Calculated properties

Hf1 S1 Se1 in P3m1, -1.2% biaxial strain in the (0001) plane / rev-vdW-DF2 / E_strained − E_unstrained 3.351 meV atom⁻¹ / average in-plane stress (σ_xx + σ_yy)/2 (tensile > 0) -1.940 GPa
Mo3 N2 Ti1 in Imm2, +1% biaxial strain in the (001) plane / PET-MAD-S 1.6 (machine-learned potential) / E_strained − E_unstrained 3.236 meV atom⁻¹ / average in-plane stress (σ_xx + σ_yy)/2 (tensile > 0) 4.282 GPa
tetragonal SZO in I4/mcm, -1% uniaxial strain along [110] / MACE-MPA-0 (machine-learned potential) / E_strained − E_unstrained 1.022 meV atom⁻¹ / applied uniaxial stress (σ > 0 for tension) -2.281 GPa
Cd2 Mg1 Te5 Zn2 in Imm2, +1% biaxial strain in the (001) plane / PET-OMAD-S (machine-learned potential) / E_strained − E_unstrained 0.865 meV atom⁻¹ / average in-plane stress (σ_xx + σ_yy)/2 (tensile > 0) 0.439 GPa